First-principles data

Compound, Space group, System, Functional, Result
ordered SnS0.5Se0.5Te, "C2, #5", -, PBEsol, reciprocal of the direction-averaged inverse hole effective mass 0.183 m0; G_VRH 9.00 GPa; Hill-averaged Young's modulus 23.03 GPa; Voigt-Reuss-Hill Poisson ratio ν_VRH 0.279; longitudinal wave velocity of the polycrystalline aggregate 2.341 km/s
MoCuAl, Fmmm, -, HSEsol, volume per atom 13.9 Å³ per atom
ordered Mg0.5Zn0.5S, "I-42d, #122", under 1 GPa, r²SCAN, static relative permittivity 7.2
AlNiSb, "F-43m, #216", -, HSE06, calculated energy gap 0.00 eV